Computed values

CuAlTe2 [P3m1] (under biaxial strain of -3% in the (0001) plane, other dimensions fixed) was studied in AM05, where its lowest zone-centre optic mode frequency (negative when imaginary) equals 28.51 cm^-1.

Within DFT-r2SCAN, MgCdSe2 [R3m] (+1% biaxial strain in the (10-10) plane, other dimensions held) is found to have a lowest zone-centre optic mode frequency (negative when imaginary) of 47.11 cm^-1, a mean high-frequency relative permittivity of 5.222 and a static refractive index n(0) averaged over directions of 2.285.

Within SevenNet-l3i5 (machine-learned potential), Ag4In [P-6m2] is found to have a lowest zone-centre optic mode frequency (negative when imaginary) of 16.63 cm^-1.

Pb2TaSnO6 [Fm-3m] was studied in MACE-MPA-0 (machine-learned potential), where its lowest zone-centre optic mode frequency (negative when imaginary) equals -152.0 cm^-1.

Within DFT-PBE, fluorite-type CoSi2 [Fm-3m] (+1.5% equibiaxial strain in (001)) is found to have a lowest zone-centre optic mode frequency (negative when imaginary) of 306.2 cm^-1.

Within SevenNet-0 (machine-learned potential), PbCaNb2O6 [P4/mmm] is found to have a lowest zone-centre optic mode frequency (negative when imaginary) of -56.43 cm^-1.

ZrGeO4 [C2/m] was studied in DFT-PBEsol, where its lowest zone-centre optic mode frequency (negative when imaginary) equals 86.61 cm^-1.

Within EAM (force field), PtCuAl2 [P-3m1] is found to have a lowest zone-centre optic mode frequency (negative when imaginary) of 108.6 cm^-1.

K2NaBiF6 [P4/mmm] was studied in DFT-PBEsol, where its lowest zone-centre optic mode frequency (negative when imaginary) equals -85.60 cm^-1.

ordered Ta0.5Nb0.5N [Pmm2] was studied in DFT-PBE, where its lowest zone-centre optic mode frequency (negative when imaginary) equals 202.5 cm^-1.

Within SevenNet-0 (machine-learned potential), LuMg3 [Pm-3m] is found to have a lowest zone-centre optic mode frequency (negative when imaginary) of 104.9 cm^-1.

Within DFT-PBE, γ-MoC [P-6m2] is found to have a lowest zone-centre optic mode frequency (negative when imaginary) of 516.5 cm^-1.

Within DFT-PBEsol, Al3P2As [P3m1] (-2.4% equibiaxial strain in (0001)) is found to have a lowest zone-centre optic mode frequency (negative when imaginary) of 71.48 cm^-1 and a mean high-frequency relative permittivity of 8.672.

La2ScHf [Pmm2] was studied in PET-OMat-S (machine-learned potential), where its lowest zone-centre optic mode frequency (negative when imaginary) equals 18.36 cm^-1.

ordered In0.4Al0.6P0.4As0.6 [R3m] (under 8 GPa) was studied in DFT-r2SCAN, where its lowest zone-centre optic mode frequency (negative when imaginary) equals 34.68 cm^-1.

Within DFT (LDA), ordered Cd0.5Zn0.5O [P-4m2] (+3% [110]/[001] shear strain) is found to have a lowest zone-centre optic mode frequency (negative when imaginary) of 96.10 cm^-1.

Within DFT-r2SCAN, beta-MoSi2 (+1% equibiaxial strain in (0001)) is found to have a lowest zone-centre optic mode frequency (negative when imaginary) of 197.9 cm^-1.

Within DFT-PBE, Ba3Zr2Te7 [I4/mmm] is found to have a lowest zone-centre optic mode frequency (negative when imaginary) of -31.13 cm^-1.

Within PET-MAD-S 1.6 (machine-learned potential), Ta5TiC6 [Pmmm] is found to have a lowest zone-centre optic mode frequency (negative when imaginary) of 76.06 cm^-1.

tetragonal CsO2 [I4/mmm] (-1% biaxial strain in the (001) plane) was studied in SevenNet-l3i5 (machine-learned potential), where its lowest zone-centre optic mode frequency (negative when imaginary) equals 105.9 cm^-1.

LaCl3 [P6_3/m] (lattice fixed to that of LaBr3) was studied in DFT-PBE, where its lowest zone-centre optic mode frequency (negative when imaginary) equals 46.33 cm^-1.

Cu2ScGaO4 [P-3m1] was studied in DFT-PBE, where its lowest zone-centre optic mode frequency (negative when imaginary) equals 52.38 cm^-1.

TiSiC2 [P-4m2] was studied in DFT-PBE, where its lowest zone-centre optic mode frequency (negative when imaginary) equals 260.2 cm^-1.

WB4 [Immm] (-1.5% equibiaxial strain in (001)) was studied in DFT-PBEsol, where its lowest zone-centre optic mode frequency (negative when imaginary) equals 343.1 cm^-1.